Computed values

formula; space group; system; method; surface energy [J/m2]
AgAuMn; I4mm, No. 107; (110) surface, 9.4 Å thick film; r2SCAN+rVV10; 1.4